amorphous InGaZnO4 generated with a cooling rate of 3 K/ps, Zn atom (bonded to 4 O; 3.70 Å from the defect) at an O vacancy holding one H (charge -1; as H on metal; the missing O was bonded to 2 Ga and 2 Zn; nearest metals Ga at 1.6 Å, Zn at 1.7 Å, Zn at 2.0 Å, Ga at 2.5 Å and Zn at 3.4 Å) by r²SCAN (remark: such values missed their lab check; a learned potential made the glass; it may ionize in a larger cell; metals trap two of the electrons, and in HSE06 such forms are almost never as stable as charge +1; the sign means little, as η is near 1) => C_Q(⁶⁷Zn) 36.3 MHz, quadrupole asymmetry parameter η 0.99
monoclinic zirconia, hydrogen-magnesium pair (H_i–Mg_Zr), charge 0, spin 1/2, about C1 symmetry, nucleus: O with 1 Mg at 2.12 Å and 3 Zr at 2.15 to 2.26 Å, 2.61 Å from the atom with the most spin by HSE06 (remark: this charge is never the stable one) => ¹⁷O isotropic hyperfine coupling constant -4.98 MHz, anisotropic ¹⁷O hyperfine coupling constant b (A∥ = a + 2b) -5.20 MHz, local spin population from Voronoi analysis 0.028 electrons, site-projected net spin of s character (PAW sphere) 0.001 electrons, spin-up minus spin-down p occupation in the atom's PAW sphere 0.026 electrons
zinc-blende ZnS [F-43m], interstitial Mn by DD-RSH-CAM (remark: a lower state may be missing; a further charge may be stable; this method missed its lab check) => highest stable charge q 2 e, minimum stable charge state 0.00 e
non-crystalline In-Ga oxide of metal composition In:Ga = 2:1, O atom (bonded to 2 In and 1 Ga; 2.72 Å from the defect) at interstitial H (charge -1; as H on metal; nearest metals Ga at 1.6 Å, In at 2.1 Å, In at 2.6 Å, In at 3.2 Å and In at 3.5 Å) by LAK on r2SCAN geometries (remark: such values missed their lab check; a learned potential made the glass; usually not the lowest form at this charge) => ¹⁷O quadrupole coupling C_Q (eQV_zz/h) 4.74 MHz
amorphous In-Ga oxide (In:Ga = 3:1), H atom (neighbours In at 1.87 Å (which has 6 O), In at 2.14 Å (5 O); nearest O at 2.44 and 2.59 Å; H at 2.20 Å) at an O vacancy holding two H (charge 0; as two H on metals; the missing O was bonded to 3 In and 1 Ga; nearest metals In at 2.1 Å, Ga at 2.2 Å, In at 2.3 Å, In at 2.4 Å and In at 3.3 Å) by r²SCAN (remark: such values missed their lab check, which had only other elements; a learned potential made the glass) => ²H NMR quadrupolar coupling parameter C_Q 0.032 MHz, quadrupole asymmetry parameter η 0.64
the gas-phase oxygen transfer Rh(CH2CHCH2)(CO)2 + N2O → RhO(CH2CHCH2)(CO)2 + N2 by transition-state theory with Eckart tunneling on PW6B95-D3(BJ)//ωB97X-D3(BJ) (remark: the same calculation in ωB97M-V missed its lab check on rates; part of the path wasn't followed, so the barrier may be higher; a far lower saddle may exist) => log₁₀[k_∞(100 °C)/(cm³ molec⁻¹ s⁻¹)] -39.3, log₁₀[k_∞(200 °C)/(cm³ molec⁻¹ s⁻¹)] -33.7, log₁₀[k_∞(300 °C)/(cm³ molec⁻¹ s⁻¹)] -30.0, log₁₀[k_∞(400 °C)/(cm³ molec⁻¹ s⁻¹)] -27.4
monoclinic HfO2 [P21/c], interstitial Ni, net spin 1 μB at charge +1 and 0 μB at charge 0 by r²SCAN (remark: a lower electronic state was found; one vibration describes it poorly; such values missed their lab check) => electron–phonon coupling strength (Huang–Rhys factor) in charge state +1, from the geometry of charge state 0 72, effective phonon energy ħΩ in charge state +1, along the +1/0 configuration coordinate 20 meV, electron–phonon coupling strength (Huang–Rhys factor) in charge state 0, from the geometry of charge state +1 73, effective phonon energy ħΩ in charge state 0, along the +1/0 configuration coordinate 22 meV
4H-SiC [P63mc], C on Si's site next to Sc on Si's site, 4H polytype, charge 0, spin 1/2, on the hexagonal site of Si and the quasi-cubic site of Si, about Cs symmetry, nucleus: C with 3 Si at 1.86 to 1.87 Å, with the most spin by HSE06 => ¹³C hyperfine A-tensor eigenvalue closest to zero 28.3 MHz, principal ¹³C hyperfine coupling constant of intermediate magnitude 28.6 MHz, A(¹³C) principal value (largest in magnitude) 210 MHz, part of the ¹³C hyperfine constant a_iso due to core-electron spin polarization -69.8 MHz
reaction Ni(EtCp)2(g) + 2 SiH3CH3(g) → NiSi2(s) + 2 cyclo[C(CHCH3)CHCHCHCH](g) + 3 H2(g) + 2 CH4(g) by r2SCAN+rVV10//rev-vdW-DF2 (remark: this method missed its lab check, putting depositions too far uphill) => electronic reaction energy ΔE_r 0.11 eV, reaction free energy at 200 °C with each gas at 1 bar -2.43 eV, reaction free energy at 300 °C with each gas at 1 bar -2.90 eV, reaction free energy at 400 °C with each gas at 1 bar -3.37 eV
CH3OH* dissociation into CH2OH* + H* on the Rh(111) surface at an acac coverage of 1.9 nm⁻², 1.57 nm² cell, acac: acetylacetonate by rev-vdW-DF2 (remark: the barrier may be too high, as the path starts above the reactants' lowest state) => C–H distance in the transition state, breaking bond 1.55 Å, imaginary frequency of the transition state (magnitude, rigid slab) 814 cm-1, net Bader charge of the adsorbate at the transition state 0.08 e, ΔZPE‡ (forward) -0.19 eV
supported W_6 cluster on a graphene sheet, most stable isomer not lying flat on the surface by r2SCAN+rVV10 => shortest W-W internuclear distance in the cluster 2.44 Å, distance to the nearest surface C atom 2.31 Å, net Bader charge of the cluster 1.44 e, net Hirshfeld spin moment of the cluster 0.0 μ_B, energy to detach the cluster from the support with its shape held frozen (positive if bound) 3.81 eV
CoAl [Pm-3m], in compression along [110], other stresses relaxed by r²SCAN (remark: run without spin, though a magnetic state lies lower at the highest stress) => transverse strain along [001] at 12% compressive strain 9.8 %, transverse strain along [001] at 13% compressive strain 11.5 %, transverse strain along [001] at 14% compressive strain 13.1 %
wurtzite AlN [P63mc], Ir on Al's site, charge -1, 3 unpaired electrons, no free-carrier scattering, 1e20 defects/cm³, averaged over directions by HSE06 (partly with r2SCAN force constants) + T-matrix and Boltzmann transport (remark: the same calculation in r2SCAN missed its lab check on dopants that give free carriers; the defect's scattering is probably a little low; leaves out scattering by the defect's spin or reorientation) => lattice thermal conductivity κ_L at 300 K including only the force-constant perturbation of the defect 167 W m-1 K-1
near-interface V_Al, Si3N4 on the polar faces of Al0.25Ga0.75N, site 5.8 Å inside Al0.25Ga0.75N from interface 1, where the metal face (0001) of Al0.25Ga0.75N meets Si3N4, with 4 N nearest neighbours by HSE06 (remark: one site in one model; the defect moves or rebonds away from this site; this method missed its lab check) => Fermi level above the amorphous Si3N4 VBM at which charge states +3 and 0 have equal formation energy 0.15 eV, trap level (+3/0) below E_C of a-Si3N4 4.29 eV
carbon substituting for oxygen together with added fluorine near the amorphous SiO2/amorphous InGaZnO4 interface, a-InGaZnO4 side of interface 1, d = 1.7 Å by HISS (remark: one site in one model; the glass itself may hold the carrier; the passivant doesn't stay bonded at the defect; includes a wider rearrangement of the stack; an unsure charge correction; the same calculation in HSE06 missed its lab check) => Fermi level above the amorphous InGaZnO4 VBM at which charge states +5 and +3 have equal formation energy 3.18 eV, Fermi level above the amorphous InGaZnO4 VBM at which charge states +3 and -1 have equal formation energy 3.53 eV
a shorted capacitor of polar (Pca21) HfO2 (001) between Mo(110) electrodes, 8 cation planes thick, bcc Mo strained to fit the film, abrupt single-domain model, polarization counted from cubic fluorite, with 1 O added for each outermost cation at its top interface, polarized toward the top interface, planes counted from the interface that the polarization points away from by r2SCAN+rVV10 (remark: not checked against measurements) => cation ⟨q_Bader⟩ in cation layer 1 2.44 e, cation ⟨q_Bader⟩ in cation layer 2 2.66 e, cation ⟨q_Bader⟩ in cation layer 3 2.66 e, cation ⟨q_Bader⟩ in cation layer 4 2.66 e, cation ⟨q_Bader⟩ in cation layer 5 2.66 e, cation ⟨q_Bader⟩ in cation layer 6 2.66 e